Simulation summary

r2SCAN+rVV10 run on bare (110) surface of InAs, band of the In-O stretch of O bonded to In and Mo (mixed with the skeletal bend at Mo bonded to As, Cl and two O; skeletal bend at In bonded to three As and O; one mode per cell) at the reacting site after the step MoO2Cl2 → MoO2Cl* + Cl*, in-plane cell area of 1.6 nm² (remark: not checked against measurements; the product may have lower forms) finished: integrated IR absorption intensity per cell, polarised along the surface normal = 1.5 km/mol
r2SCAN+rVV10 run on α-cristobalite SiO2(101) with 4.9 single silanols per nm², band of the bend of CH bonded to two C and Ru (mixed with the C-C stretch of CH bonded to two C and Ru; the highest in wavenumber of 5 such; 2 modes per cell) at the reacting site before the step O-Ru(C5H5)* + H2O + H2O → O-Ru(OH)* + CpH + H2O (earlier: RuCp2 binds at O-H and loses Cp as CpH), 1.6 nm² cell (remark: not checked against measurements) finished: integrated IR absorption intensity per cell, polarised along the surface normal = 0.7 km/mol
DFT (PBEsol) run on fully OH-covered Si-face 4H-SiC(0001) surface (one OH on each surface Si), band of the rock of CH3 bonded to Si (mixed with the Si-O stretch of OH bonded to Si; the highest in wavenumber of 3 such; 3 modes per cell) at the reacting site after the step O-H* + SiMe3(NMe2) → O-SiMe3* + HNMe2, in-plane cell area of 1.0 nm² (remark: not checked against measurements; an idealized termination; the product may have lower forms; rough, from few k-points) finished: per-cell infrared absorption intensity summed over x and y in the surface plane = 170 km/mol
rev-vdW-DF2 run on bare β-Si3N4(0001), band of the C-H stretch of CH3 bonded to N (the lower in wavenumber of 2 such; one mode per cell) at the reacting site after the step SiMe3(NMe2) → SiMe3* + NMe2*, 1.5 nm² cell (remark: not checked against measurements; the product may have lower forms) finished: integrated IR absorption intensity per cell, polarised along the surface normal = 19 km/mol
rev-vdW-DF2 run on otherwise hydrogen-covered silicon (110) face, band of the antisymmetric Si-H stretch of SiH3 bonded to Ge (one mode per cell) at the reacting site after the step Si2H6(g) → SiH3* + SiH3* (at two bonded surface atoms (bare Si and bare Ge)), in-plane cell area of 1.3 nm² (remark: not checked against measurements; the product may have lower forms) finished: integrated IR absorption intensity per cell, polarised along the surface normal = 0.1 km/mol
r2SCAN+rVV10 run on adsorbate-free Mo(110), band of the in-plane vibration of H bonded to three Mo (the lower in wavenumber of 2 such; one mode per cell) at the reacting site after the step aniline → NHPh* + H* (aniline dissociates at a bond to H), in-plane cell area of 1.1 nm² (remark: not checked against measurements; the product may have lower forms) finished: integrated IR absorption intensity per cell, polarised along the surface normal = 0.5 km/mol
DFT (PBEsol) run on clean germanium (100) surface with p(2×2) dimer buckling, band of the umbrella of CH3 bonded to N (4 modes per cell) at the reacting site after the step Hf(NEtMe)4 → Hf(NEtMe)3* + NEtMe*, in-plane cell area of 1.3 nm² (remark: not checked against measurements; another conformer than in r2SCAN+rVV10; the product may have lower forms) finished: integrated IR absorption intensity per cell, polarised along the surface normal = 6.2 km/mol
r2SCAN+rVV10 run on (10-10) surface of GaN with one NH2 group bonded to each outermost gallium and one hydrogen atom to each outermost nitrogen, band of the symmetric Si-C stretch of CH3 bonded to Si (one mode per cell) at the reacting site after the step N-H* + SiMe3(NMe2) → N-SiMe3* + HNMe2, in-plane cell area of 1.0 nm² (remark: not checked against measurements; the product may have lower forms) finished: integrated IR absorption intensity per cell, polarised along the surface normal = 0.1 km/mol